Within PBEsol, As3H2NaO9 (P-1) ((001) plane strained biaxially by +1%) is found to have an energy relative to the unstrained cell of 0.553 meV/atom and a mean in-plane stress, positive in tension of 1.026 GPa. Si3Sn (Fmm2) (uniaxial strain ε = +1% along [001]) was studied in PBEsol, where its energy relative to the unstrained cell equals 0.621 meV/atom and its uniaxial stress, positive in tension equals 0.800 GPa. Within rev-vdW-DF2, As2Ge2Te5 (P-3m1) ((0001) plane strained biaxially by -3%) is found to have an energy relative to the unstrained cell of 14.45 meV/atom and a mean in-plane stress, positive in tension of -2.902 GPa. Within PET-OMAD-S (machine-learned potential), m-HfO2 (+2% axial strain along [010] at fixed cross-section) is found to have an energy relative to the unstrained cell of 5.667 meV/atom and a uniaxial stress, positive in tension of 7.870 GPa.